Simulation summary

Task: estimate the PBEsol+D3(BJ) result for neutral H_{i} in MgO (54-atom supercell, Mg-rich conditions) (remark: doubtful: it includes the strain energy of another functional's geometry).
Answer: formation energy 3.56 eV

Task: estimate the PET-OMat-S+D3(BJ) (machine-learned potential) result for neutral v_{S} in ZrS2 (space group P-3m1) (-4.5% biaxial (0001) strain, 27-atom supercell, S-rich conditions).
Answer: formation energy 2.92 eV

Q: What does PET-OMAD-S (machine-learned potential) give for neutral Mo_{W} (site 1 of 3) in ordered W0.75Mo0.25O3 (space group P4mm) (supercell size: 32 atoms, reference: pure elements)?
A: The formation energy is 0.95 eV.

Q: What does PET-OMat-S (machine-learned potential) give for a neutral Ru vacancy in RuPd4AlI2 (space group I4/mmm) (32-atom cell, from the pure elements) (remark: doubtful: it includes the strain energy of another functional's geometry)?
A: The formation energy is 0.12 eV.

Task: estimate the GGA-PBE result for a neutral Ti-on-Hf antisite in Ti2HfCN2 (space group I4/mmm) (30-atom cell, from the pure elements) (remark: doubtful: it includes the strain energy of another functional's geometry).
Answer: formation energy -0.39 eV

Task: estimate the MS2 result for neutral v_{Si} in chalcopyrite MgSiN2 (space group I-42d) (supercell size: 32 atoms, reference: pure elements) (remark: doubtful: it includes the strain energy of another functional's geometry).
Answer: formation energy 10.20 eV

Task: estimate the rSCAN result for neutral v_{Hf} in HfReSi (space group P31m) (supercell size: 27 atoms, reference: pure elements) (remark: doubtful: it includes the strain energy of another functional's geometry).
Answer: formation energy 5.52 eV

Q: What does GGA-PBEsol give for neutral v_{Si} in α-cristobalite SiO2 (24-atom supercell, O-rich conditions)?
A: The formation energy is 7.39 eV.